Simulation summary

At the RPBE on r2SCAN geometries level, the recoil ejection of H from the surface of Si(100)-(2×1) surface with all dimers doubly occupied by H (one per dimer atom) (kick 25° from the outward normal at a random open azimuth to the H atom, which has 1 H-Si bond to the surface and is outermost, 1.18 nm² cell at 0 K) (remark: the same calculation in r2SCAN missed its lab check on differences between elements' cohesive energies) shows an unrelaxed removal energy of neutral H (all atoms fixed) of 3.35 eV.

At the PBEsol on r2SCAN geometries level, the recoil ejection of H from the surface of pristine W(110) after an uptake of 3.5 H atoms nm⁻² (kick along the outward normal to the H atom, which has 3 H-W bonds to the surface and is outermost, 0.85 nm² cell at 0 K) (remark: the same calculation in r2SCAN missed its lab check on differences between elements' cohesive energies) shows an unrelaxed removal energy of neutral H (all atoms fixed) of 3.31 eV.

According to RPBE on r2SCAN geometries, the recoil ejection of O from the surface of α-cristobalite SiO2(101) with 4.9 Si-CH3 per nm² (kick along the outward normal to the O atom, which has 2 O-Si bonds to the surface and lies 2.45 Å below the highest atom, 1.63 nm² cell at 0 K) (remark: not checked against measurements) has an unrelaxed removal energy of neutral O (all atoms fixed) of 8.77 eV.

According to r2SCAN meta-GGA, the recoil ejection of Cl from the surface of amorphous HfO2 with 6.7 OH per nm², then modified (OH replaced by Cl: 0.8 per nm²) (kick along the outward normal to the Cl atom, which has 1 Cl-Hf bond to the surface and is outermost, 1.19 nm² cell at 0 K) (remark: not checked against measurements; a learned potential made the glass) has an unrelaxed removal energy of neutral Cl (all atoms fixed) of 5.75 eV.

According to HSE06 on r2SCAN geometries, the recoil ejection of S from the surface of monolayer MoS2 (kick 50° from the outward normal at a random open azimuth to the S atom, which has 3 S-Mo bonds to the surface and is outermost, 1.40 nm² cell at 0 K) (remark: not checked against measurements) has an unrelaxed removal energy of neutral S (all atoms fixed) of 6.08 eV.

According to r2SCAN meta-GGA, the recoil ejection of Re from the surface of bare Re(0001) (kick along the outward normal to the Re atom, which has 9 Re-Re bonds to the surface and is outermost, 0.79 nm² cell at 0 K) (remark: this method missed its lab check on differences between elements' cohesive energies) has an unrelaxed removal energy of neutral Re (all atoms fixed) of 10.41 eV.

At the PBEsol on r2SCAN geometries level, the recoil ejection of NH from the surface of β-Si3N4(0001) with 6.0 Cl and 6.0 NH per nm² (kick along the outward normal to the group NH as a whole, which has 2 N-Si bonds to the surface and whose N lies 1.88 Å below the highest atom, 1.50 nm² cell at 0 K) (remark: not checked against measurements) shows a ΔE for removal of neutral NH to infinity (all atoms frozen) of 7.67 eV.

According to RPBE on r2SCAN geometries, the recoil ejection of O from the surface of bare α-Al2O3(0001) (kick along the outward normal to the O atom, which has 3 O-Al bonds to the surface and lies 0.14 Å below the highest atom, 1.37 nm² cell at 0 K) (remark: not checked against measurements) has an unrelaxed removal energy of neutral O (all atoms fixed) of 8.45 eV.

According to r2SCAN+rVV10 on r2SCAN geometries, the recoil ejection of SiCl3 from the surface of dimerized Si0.5Ge0.5(100) (2×1) precovered with one H per dimer atom and loaded with an additional 4.9 HCl per nm² (kick along the outward normal to the group SiCl3 as a whole, which has 1 Si-Ge bond to the surface and whose Si lies 1.18 Å below the highest atom, 1.22 nm² cell at 0 K) (remark: not checked against measurements) has a ΔE for removal of neutral SiCl3 to infinity (all atoms frozen) of 3.07 eV.

At the r2SCAN+rVV10 on r2SCAN geometries level, the recoil ejection of O from the surface of initially bare TiN(100), then modified (N replaced by 2 O: 8.4 per nm²) (kick along the outward normal to the O atom, which has 2 O-Ti bonds to the surface and is outermost, 0.71 nm² cell at 0 K) (remark: not checked against measurements) shows an unrelaxed removal energy of neutral O (all atoms fixed) of 9.32 eV.

According to PBEsol on r2SCAN geometries, the recoil ejection of Br from the surface of pristine Mo(110) after an uptake of 4.8 Br atoms nm⁻² (kick along the outward normal to the Br atom, which has 3 Br-Mo bonds to the surface and is outermost, 0.84 nm² cell at 0 K) (remark: the same calculation in r2SCAN missed its lab check on differences between elements' cohesive energies) has an unrelaxed removal energy of neutral Br (all atoms fixed) of 4.35 eV.

At the RPBE on r2SCAN geometries level, the recoil ejection of C from the surface of bare TaC(100) slab (kick along the outward normal to the C atom, which has 5 C-Ta bonds to the surface and is outermost, 0.79 nm² cell at 0 K) (remark: not checked against measurements) shows an unrelaxed removal energy of neutral C (all atoms fixed) of 8.32 eV.

According to PBEsol on r2SCAN geometries, the recoil ejection of H from the surface of pristine Cu(111) after an uptake of 4.6 H atoms nm⁻² (kick along the outward normal to the H atom, which has 3 H-Cu bonds to the surface and is outermost, 0.66 nm² cell at 0 K) (remark: the same calculation in r2SCAN missed its lab check on differences between elements' cohesive energies) has an unrelaxed removal energy of neutral H (all atoms fixed) of 2.78 eV.

According to HSE06 on r2SCAN geometries, the recoil ejection of C from the surface of bare 4H-SiC(11-20) (kick along the outward normal to the C atom, which has 3 C-Si bonds to the surface and is outermost, 1.07 nm² cell at 0 K) (remark: not checked against measurements) has an unrelaxed removal energy of neutral C (all atoms fixed) of 9.36 eV.

At the r2SCAN meta-GGA level, the recoil ejection of NH2 from the surface of amorphous Si2N2O with 1.7 NH2, 3.4 OH and 3.4 NH per nm² (kick along the outward normal to the group NH2 as a whole, which has 1 N-Si bond to the surface and whose N lies 0.66 Å below the highest atom, 1.18 nm² cell at 0 K) (remark: not checked against measurements; a learned potential made the glass) shows a ΔE for removal of neutral NH2 to infinity (all atoms frozen) of 4.97 eV.

At the r2SCAN+rVV10 on r2SCAN geometries level, the recoil ejection of Se from the surface of monolayer of WSe2 (kick along the outward normal to the Se atom, which has 3 Se-W bonds to the surface and is outermost, 1.51 nm² cell at 0 K) (remark: not checked against measurements) shows an unrelaxed removal energy of neutral Se (all atoms fixed) of 6.07 eV.